Calculated properties

With r²SCAN, we obtain for a neutral Al_i center in monoclinic AlIn4P4Sb (No. 8) (simulation box of 30 atoms) a largest shift of a host atom of 0.501 Å.
Calculations on a neutral W_i center in trigonal CHfW (No. 157) (simulation box of 27 atoms) with r²SCAN yield a largest shift of a host atom of 1.510 Å.